First-principles data

When Ir on Ga's site in zinc-blende GaAs (space group F-43m) (neutral) is calculated with r²SCAN + T-matrix and Boltzmann transport (remark: this method missed its lab check; rough, as its electronic state depends on the k-points; rough, as its distortion may be an artifact of one k-point), the lattice thermal conductivity κL (300 K, 1e17 defects/cm³) is 42.2 W/(m K), the 300 K lattice thermal conductivity at a defect density of 1E18 cm-3 is 39.5 W/(m K), the phonon contribution to the thermal conductivity at 300 K with 1 × 10¹⁹ defects per cm³ is 30.3 W/(m K), the κL at 300 K with 1 × 10²⁰ defects/cm³ is 14.7 W/(m K) and the lattice thermal conductivity at 300 K for a defect concentration of 1 × 10²¹ cm⁻³ is 3.99 W/(m K).
We ran LAK on r²SCAN geometries on an O atom (bonded to 1 In and 3 Zn; 3.52 Å from the defect) at interstitial H (charge +1; as a hydroxyl; nearest metals In at 2.7 Å, In at 2.8 Å, Zn at 2.8 Å, Zn at 2.8 Å and Ga at 3.1 Å) in amorphous multicomponent oxide with In, Ga and Zn cations in a mole ratio of 2:1:3 (remark: such values missed their lab check; a learned potential made the glass; includes a lasting rearrangement of the glass) and found that its C_Q(¹⁷O) is -1.80 MHz.
We ran RPBE//rev-vdW-DF2 on CH3OH/Ir(211) with 1.6 EtCp nm⁻² preadsorbed (simulation cell of 1.82 nm² in the surface plane) (remark: the same calculation in rev-vdW-DF2 missed its lab check on clean surfaces; the clean surface's cell may differ in width) and found that its E_ads − E_ads(clean surface), positive if weaker is 0.20 eV.
When the reaction Mo((CH3)3CN)2(N(CH3)2)2* → Mo((CH3)3CN)(N(CH3)2)2* + (CH3)3CN* on Mo(321) precovered with 5.4 CH3 per nm² (1.67 nm² cell) is calculated with harmonic transition-state theory on rev-vdW-DF2 (remark: this method missed its lab check on clean surfaces' barriers; the layer rearranges into a higher form than its reference, and a lower one may exist; an adsorbed state may be short-lived; the barrier may be far too high, as the path may not begin at the reactant's lowest pose; the search may have missed a lower arrangement of the layer; no saddle was found on the path; may be too fast, as any rise to the separated fragments isn't counted), the 200 °C forward rate constant, log10(k/s⁻¹) is 5.4, the 300 °C forward rate constant, log10(k/s⁻¹) is 6.6 and the 400 °C forward rate constant, log10(k/s⁻¹) is 7.4.
When the decomposition of Si2H6* to SiH3SiH2* + H* over Ni/Si-terminated NiSi(111) in the presence of coadsorbed PF3 (2.6 nm⁻²) (simulation cell of 1.16 nm² in the surface plane) is calculated with optB88-vdW//rev-vdW-DF2 (remark: the same calculation in rev-vdW-DF2 missed its lab check on clean surfaces' barriers; the layer rearranges into a higher form than its reference, and a lower one may exist), the ETS − EIS, with the adsorbed reactant as initial state is 0.59 eV and the activation barrier for the back reaction starting from separately adsorbed products is 1.81 eV.
We ran rev-vdW-DF2//r²SCAN+rVV10 on the reaction F(g) → F(surface) on F-adsorbed Au(100) (θ = 5.9 F/nm², initially adsorbate-free surface) (lateral cell area of 1.34 nm²) (remark: r2SCAN+rVV10 missed its lab check) and found that its integral reaction energy at this coverage, averaged from zero coverage is -3.04 eV.
We ran DD-r²SCAN on N on C's site next to a vacancy of Si in 4H-SiC (space group P63mc) (on the hexagonal site of C and the quasi-cubic site of Si, net spin 1 μB at charge -2 and 0 μB at charge -3) and found that its mass-weighted structural difference ΔQ = (Σ mi ΔR_i²)^½ between charge states -2 and -3 is 0.76 amu^½ Å and its maximum atomic displacement between charge states -2 and -3 is 0.07 Å.
We ran r²SCAN+rVV10 on the etch step (*Ge)GeH3 + HF(g) + H2O(g) → *GeH + GeH3F(g) + H2O(g) (HF breaking the last Ge-Ge back bond, with H2O as the proton's relay) on Ge(111), with one H on each top Ge atom (1.25 nm² cell) (remark: this method missed its lab check on barriers) and found that its energy barrier from the adsorbed reactants to the transition state is 1.58 eV, its relative TS energy (separated reactants = 0) is 0.84 eV and its reverse barrier from the adsorbed products is 1.23 eV.
When AlAs (space group F-43m, cubic) (constant hydrostatic P = −2 GPa, tension ∥ [100], other σij relaxed, σ and ε referenced to the state under P alone) is calculated with DFT (r2SCAN), the minimum Al–As distance at maximum stress among atoms that are neighbors in the unstrained crystal is 2.74 Å and the max. Al-As interatomic distance at max. stress (zero-strain neighbor list) is 2.74 Å.
When a C atom (in C6H5CoO; bonded to H, 2 C and Co; one of 5 alike) of the adsorbed product of the step CoCp(CO)2 → Co(C5H5)(CO)* + CO* on clean Pd(111) (adsorbed at an areal density of 0.95/nm²) is calculated with PBEsol ΔSCF on r²SCAN+rVV10 geometries (remark: its lab check passed, but had no case like this; may be in another magnetic state; the product may have lower forms), the C 1s core-level binding energy (CLBE, Fermi-level reference, aligned to one measured peak) is 284.11 eV.
We ran r²SCAN+rVV10 on a surface Al atom (bonded to 6 Al, and to Cl and Ta of the adsorbate; 0.3 Å above the adsorbate-free surface's top heavy atom) beside the adsorbed product of the step TaCl5 → TaCl4* + Cl* on clean Al(111) (adsorbed at an areal density of 0.91/nm²) (remark: the product may have lower forms) and found that its minimum bond distance r_min(Al–Al) is 2.80 Å, its max. Al-Al bond distance is 2.87 Å, its d(Al–Cl_ads) is 2.35 Å and its d(Al–Ta_ads) is 3.07 Å.
We ran ωB97X-D3(BJ) on the transition state for the gas-phase ligand-exchange reaction RhF6 + Zn(C2H5)2 → Rh(C2H5)F5 + Zn(C2H5)F (quartet path, step 1 of 2) and found that its Rh-F bond length (bond that breaks during the reaction) is 3.22 Å, its MBO of the Rh–F bond that breaks in the reaction is 0.03, its Zn-C bond length (bond that breaks during the reaction) is 2.29 Å, its MBO of the Zn–C bond that breaks in the reaction is 0.42, its d(Rh–C) for the bond formed by the reaction is 4.49 Å and its Mayer bond order for the rhodium–carbon bond established in the course of the reaction is 0.00.
We ran DFT (r2SCAN) on an Os-on-Ga substitution (Os_Ga) in β-Ga2O3 (gallium site having 6 oxygen neighbours, mean distance 2.00 Å, excess of spin-up over spin-down worth 3 μB at charge +2 and 2 μB at charge +1) (remark: this method missed its lab check) and found that its (2+/+) thermodynamic transition level above the valence band edge is 1.22 eV and its (2+/+) thermodynamic transition level below the conduction band edge is 1.81 eV.
We ran rev-vdW-DF2//r²SCAN+rVV10 on the ligand transfer F* + B(OCH3)3 → OCH3* + BF(OCH3)2, which hands OCH3 to a top La atom (originally bonded to 9 F) on LaF3(0001) slab (lateral cell area of 1.33 nm²) (remark: not checked against measurements) and found that its reactant adsorption energy before reaction (negative means binding) is -0.96 eV and its energy of reaction from the isolated reactants to the adsorbed products, without desorption is -0.57 eV.
We ran HSE06-D3(BJ)//r²SCAN+rVV10 on the etch step (*N)2SiF2 + CH3F(g) → (*N)SiF3 + *N(CH3) (CH3F breaking the Si-N back bond; once the site has reacted with 1 HF; the site also has a dative bond to *NH2) on F/NH-terminated β-Si3N4(0001) (6.0 F/nm², 6.0 NH/nm²) (periodic slab with a lateral area of 1.50 nm²) (remark: not checked against measurements; other bonds change too) and found that its reaction energy from separated reactants to product at the most favorable site found is -0.06 eV.
When splitting of chemisorbed Al(CH2CHCH2)Cl2 into adsorbed Al(CH2CHCH2)Cl and a chlorine adatom on Al-terminated Ni2Al3(10-11) is calculated with optB88-vdW//rev-vdW-DF2 (remark: the same calculation in rev-vdW-DF2 missed its lab check), the ETS − EIS, with the adsorbed reactant as initial state is 0.06 eV and the ETS − E(gas-phase reactant) is -2.80 eV.